Calculated properties

crystal & space group & system & method & remark & result & expt. \\
\hline
H4NiNBr3 & P63 & - & PBEsol+DMFT & - & largest local d moment surviving at long times in the paramagnet 1.874 μB; maximum equal-time d-shell moment 1.909 μB & - \\
AgCu7 & Fm-3m & - & MACE-MPA-0 (machine-learned potential) & - & lowest q = 0 optical phonon frequency ν$_{opt}$ (minus sign if imaginary) 83.38 cm^-1 & - \\
C2 Ni1 O6 Pb1 & R$\bar{3}$m, no. 166 & - & MACE-MPA-0 (machine-learned potential) & - & volume per atom 11.8 Å^3/atom & - \\
Cr1 O2 Sr1 & P4/mmm, no. 123 & - & LDA & not the ground state & magnetic moment 0.65 μB per atom & - \\
Cu1 Se1 Tl1 & P4/nmm, no. 129 & - & LDA & - & volume per atom 20.7 Å^3/atom & - \\
Ba2SrHf3O9 & P4/mmm & at 4.5 GPa & CHGNet 0.3.0 (machine-learned potential) & - & volume per atom 14.3 Å^3/atom & - \\
krypton & P6$_{3}$/mmc, no. 194 & under uniaxial strain of +2% in the [1$\bar{1}$00] direction, other dimensions fixed & HSE06+D3 & - & electron effective mass m* 0.53 m₀ & unstrained Kr (solid, Fm-3m): electron mass 0.5 m_e (from Wannier series of methyl iodide impurity, impurity absorption spectra) \\
Ga3 Pt4 Y2 Zn1 & P$\bar{4}$m2, no. 115 & - & SevenNet-0 (machine-learned potential) & - & bulk modulus B$_{0}$ 128 GPa & - \\